Computed values

[GGA-PBEsol] CuInP₂S₆-type monolayer of AgGaP₂Se₆, nonpolar reference, fully relaxed (remark: not checked against measurements; it has no polar well): relative energy with respect to the polar structure = 0.0 meV per 10-atom cell
[DFT-LDA] CuInP₂S₆-type monolayer of CuInP₂Se₆, polar mode amplitude set to zero at the polar-phase cell parameters, biaxial strain -4% (remark: not checked against measurements; it has no polar well): relative energy with respect to the polar structure = -0.02 meV per 10-atom cell
[DFT-LDA] CuInP₂S₆-type monolayer of CuSbP₂Se₆, in a form with the mobile ion in the middle plane, moved towards the other metal, on the polar form's lattice (remark: not checked against measurements): relative energy with respect to the polar structure = -9.8 meV per 10-atom cell
[GGA-PBEsol] CuInP₂S₆-type monolayer of CuBiP₂S₆, with no polar displacement, on the polar form's lattice (remark: not checked against measurements): relative energy with respect to the polar structure = 207.43 meV per 10-atom cell